Calculated properties

Task: estimate the scalar-relativistic Hartree-Fock result for a single gas-phase pair of neutral Co and Cu atoms (lowest electronic state found, head-on collision, by centre-of-mass energy) (remark: not checked against measurements).
Answer: distance of closest approach (at 3000 eV) 0.3771 Å

Task: estimate the DD-PBE0 on HSE06 geometries result for the As_{N} defect in AlN (charge +1, spin 1/2, about C3v symmetry, nucleus: Al with 3 N at 1.85 to 1.86 Å and 1 As at 2.47 Å, 2.47 Å from the atom with the most spin) (remark: the isotropic part lacks core polarization).
Answer: isotropic ²⁷Al hyperfine coupling a -31.9 MHz and axial ²⁷Al hyperfine coupling b (A∥ = a + 2b) 8.79 MHz